Simulation summary

With r²SCAN, we obtain for a neutral Ba vacancy (site 2 of 2) in Ba6PdAu2Ag (R3) (30-atom cell) a density of electronic states g(E) within roughly 0.4 eV on either side of the Fermi level of 0.689 states/eV per atom.
Calculations on Au substituting for Ru (site 5 of 5) in RuIr (Cm) (1 in 15) with HSE yield a density of electronic states g(E) within roughly 0.4 eV on either side of the Fermi level of 0.757 states/eV per atom.
Calculations on palladium substituting for rhodium (Pd_{Rh}) in ScRhCuAl (F-43m) (1 in every 8 substituted) with AM05 yield a density of electronic states g(E) within roughly 0.4 eV on either side of the Fermi level of 0.546 states/eV per atom.
Calculations on MoWIr4Al2 (P4/mmm) with GGA-PBEsol yield a density of electronic states g(E) within roughly 0.4 eV on either side of the Fermi level of 0.344 states/eV per atom.
With r²SCAN, we obtain for a neutral zirconium interstitial (Zr_{i}) in ZrRhAl2 (P4/mmm) (periodic cell with 32 atoms) a density of electronic states g(E) within roughly 0.4 eV on either side of the Fermi level of 0.484 states/eV per atom.
Calculations on LaRhSi2 (P21/m) with r2SCAN+rVV10 yield a density of electronic states g(E) within roughly 0.4 eV on either side of the Fermi level of 0.548 states/eV per atom.
Calculations on a neutral bismuth-on-palladium antisite defect (Bi_{Pd}) in La2Pd2Bi (P4/mbm) (periodic cell with 30 atoms) with GGA-PBEsol yield a density of electronic states g(E) within roughly 0.4 eV on either side of the Fermi level of 0.565 states/eV per atom.
Calculations on cobalt substituting for iridium (Co_{Ir}) (site 2 of 2) in VCrIr6 (P-6m2) (1 in every 18 substituted) with HSE yield a density of electronic states g(E) within roughly 0.4 eV on either side of the Fermi level of 0.459 states/eV per atom.
With rMS-RPBEl, we obtain for Ca2MgPt4Al3 (P-4m2) a density of electronic states g(E) within roughly 0.4 eV on either side of the Fermi level of 0.425 states/eV per atom.
With LDA, we obtain for gold substituting for zinc (Au_{Zn}) in V2Ir3Zn (P4/mmm) (1 in every 4 substituted) a density of electronic states g(E) within roughly 0.4 eV on either side of the Fermi level of 0.894 states/eV per atom.
Calculations on a neutral tantalum monovacancy (V_{Ta}) (next to 8 Mo and 6 Ta) in Ta3Mo5 (I4mm) (periodic cell with 32 atoms) with r²SCAN yield a density of electronic states g(E) within roughly 0.4 eV on either side of the Fermi level of 0.606 states/eV per atom.
With r²SCAN, we obtain for Pd substituting for Ni in Ni3Ga7 (Im-3m) (1 in 12) a density of electronic states g(E) within roughly 0.4 eV on either side of the Fermi level of 0.243 states/eV per atom.